Simulation summary

(101) HfV11O18 surface (P1) / r²SCAN / surface energy: 1.41 J/m²
(001) WSiO5 surface (P4/n) / r²SCAN+U+rVV10 / surface energy: 0.49 J/m²
(501) MgW2N4 surface (Pnnm) / r²SCAN / surface energy: 1.07 J/m²
BaHf4N6 (P2/m), (001) surface / r²SCAN (remark: may be polar) / surface energy: 1.89 J/m²